Calculations on the P42/nmc tetragonal modification of HfO₂ (coherent with the (101) plane of the polar phase at -1% biaxial strain, in its own most stable orientation) with r2SCAN+rVV10 yield a mean Born effective charge of Hf of 5.28 e and a mean Born effective charge of O of -2.64 e. Calculations on polar orthorhombic (Pca21) Hf₀.₅Zr₀.₅O₂ ((001)-oriented film at -3% biaxial strain, single Hf₁₆Zr₁₆O₆₄ special quasirandom structure) with r2SCAN+rVV10 yield a mean Born effective charge of Hf of 5.25 e, a mean Born effective charge of Zr of 5.35 e and a mean Born effective charge of O of -2.65 e.